Simulation summary

With r2SCAN meta-GGA, we obtain for an Rh atom inserted into amorphous SrTiO₃ (net charge 0, mean of per-cell minimum-energy sites) (remark: a learned potential made the glass) a net atomic charge of Rh from Bader analysis of 0.07 e and a total spin magnetic moment of 1 μB.